Compound; System; Functional; Remark; Result
gaseous SiCl2(OH); name: dichloro(hydroxo)silicon; binary-encounter-Bethe (BEB) theory on Hartree-Fock orbitals with an ωB97M-V threshold; this method missed its lab check; maximum total electron-impact ionization cross section 10.3 Å²
gaseous NbOBr2; name: dibromooxoniobium; binary-encounter-Bethe (BEB) theory on G0W0 levels//ωB97X-D3(BJ); not checked against measurements; "maximum total electron-impact ionization cross section 14.2 Å²; position of the maximum in the electron ionisation cross-section 68 eV"
gaseous ScH(NEtMe)2; name: bis(ethylmethylamido)hydridoscandium; binary-encounter-Bethe (BEB) theory on Hartree-Fock orbitals with an ωB97M-V threshold; not checked against measurements; "maximum total electron-impact ionization cross section 24.8 Å²; position of the maximum in the electron ionisation cross-section 74 eV"
gaseous GeMe3(NSi2H6); name: (disilylamino)trimethylgermane; binary-encounter-Bethe (BEB) theory on Hartree-Fock orbitals with an ωB97M-V threshold; this method missed its lab check; maximum total electron-impact ionization cross section 21.7 Å²
gaseous TaCl4(Me-amd); name: tetrachloro(N,N'-dimethylacetamidinato)tantalum; binary-encounter-Bethe (BEB) theory on Hartree-Fock orbitals with an ωB97M-V threshold; not checked against measurements; "maximum total electron-impact ionization cross section 28.9 Å²; position of the maximum in the electron ionisation cross-section 76 eV"
gaseous Ge(OH)(Me-amd); name: (N,N'-dimethylacetamidinato)(hydroxo)germanium; binary-encounter-Bethe (BEB) theory on G0W0 levels//ωB97X-D3(BJ); this method missed its lab check; maximum total electron-impact ionization cross section 21.2 Å²
gaseous TiPhCl3; name: trichloro(phenyl)titanium; binary-encounter-Bethe (BEB) theory on G0W0 levels//ωB97X-D3(BJ); not checked against measurements; "maximum total electron-impact ionization cross section 27.3 Å²; position of the maximum in the electron ionisation cross-section 71 eV"
gaseous B(iPr)3; name: triisopropylborane; binary-encounter-Bethe (BEB) theory on G0W0 levels//ωB97X-D3(BJ); this method missed its lab check; maximum total electron-impact ionization cross section 29.4 Å²
gaseous SeMe2; name: dimethylselenium; binary-encounter-Bethe (BEB) theory on G0W0 levels//ωB97X-D3(BJ); this method missed its lab check; maximum total electron-impact ionization cross section 11.2 Å²
gaseous SnMe3(OSiH3); name: trimethyl(siloxo)tin; binary-encounter-Bethe (BEB) theory on G0W0 levels//ωB97X-D3(BJ); this method missed its lab check; maximum total electron-impact ionization cross section 19.5 Å²
gaseous CH2(SiCl3)2; name: bis(trichlorosilyl)methane; binary-encounter-Bethe (BEB) theory on G0W0 levels//ωB97X-D3(BJ); this method missed its lab check; maximum total electron-impact ionization cross section 27.7 Å²
gaseous Ni(NMe2); name: (dimethylamido)nickel; binary-encounter-Bethe (BEB) theory on G0W0 levels//ωB97X-D3(BJ); not checked against measurements; "maximum total electron-impact ionization cross section 13.9 Å²; position of the maximum in the electron ionisation cross-section 83 eV"
gaseous CS2; name: carbon disulfide; binary-encounter-Bethe (BEB) theory on G0W0 levels//ωB97X-D3(BJ); this method missed its lab check; maximum total electron-impact ionization cross section 9.01 Å²
gaseous SeO2F2; name: difluorodioxoselenium; binary-encounter-Bethe (BEB) theory on Hartree-Fock orbitals with an ωB97M-V threshold; this method missed its lab check; maximum total electron-impact ionization cross section 6.67 Å²
gaseous Ir(CO)(PF3); name: carbonyl(trifluorophosphine)iridium; binary-encounter-Bethe (BEB) theory on G0W0 levels//ωB97X-D3(BJ); not checked against measurements; "maximum total electron-impact ionization cross section 16.1 Å²; position of the maximum in the electron ionisation cross-section 86 eV"
gaseous AlCl2(PH3); name: dichloro(phosphine)aluminium; binary-encounter-Bethe (BEB) theory on Hartree-Fock orbitals with an ωB97M-V threshold; this method missed its lab check; maximum total electron-impact ionization cross section 14.1 Å²
gaseous Si(CF3)Cl; name: chloro(trifluoromethyl)silicon; binary-encounter-Bethe (BEB) theory on G0W0 levels//ωB97X-D3(BJ); this method missed its lab check; maximum total electron-impact ionization cross section 11.1 Å²
gaseous In(SiH3); name: (silyl)indium; binary-encounter-Bethe (BEB) theory on Hartree-Fock orbitals with an ωB97M-V threshold; this method missed its lab check; maximum total electron-impact ionization cross section 9.62 Å²
gaseous RuF(OH); name: fluoro(hydroxo)ruthenium; binary-encounter-Bethe (BEB) theory on G0W0 levels//ωB97X-D3(BJ); not checked against measurements; "maximum total electron-impact ionization cross section 9.00 Å²; position of the maximum in the electron ionisation cross-section 91 eV"
gaseous Et2S2; name: diethyl disulfide; binary-encounter-Bethe (BEB) theory on G0W0 levels//ωB97X-D3(BJ); this method missed its lab check; maximum total electron-impact ionization cross section 20.2 Å²
gaseous CHClBr2; name: dibromochloromethane; binary-encounter-Bethe (BEB) theory on G0W0 levels//ωB97X-D3(BJ); this method missed its lab check; maximum total electron-impact ionization cross section 14.0 Å²
gaseous SiCl3(NH2); name: aminotrichlorosilane; binary-encounter-Bethe (BEB) theory on Hartree-Fock orbitals with an ωB97M-V threshold; this method missed its lab check; maximum total electron-impact ionization cross section 13.8 Å²
gaseous SnCpCl3; name: trichloro(cyclopentadienyl)tin; binary-encounter-Bethe (BEB) theory on Hartree-Fock orbitals with an ωB97M-V threshold; this method missed its lab check; maximum total electron-impact ionization cross section 22.4 Å²
gaseous NiMe2(cod); name: (1,5-cyclooctadiene)dimethylnickel; binary-encounter-Bethe (BEB) theory on Hartree-Fock orbitals with an ωB97M-V threshold; "not checked against measurements; its ionization threshold is unsure"; "maximum total electron-impact ionization cross section 27.0 Å²; position of the maximum in the electron ionisation cross-section 83 eV"